Computed values

compound	symmetry	method	mass density [g/cm3]	E_coh [eV/atom]
CoHfO5Ti	Cmc2_1, orthorhombic	GGA-PBE	6.03	6.61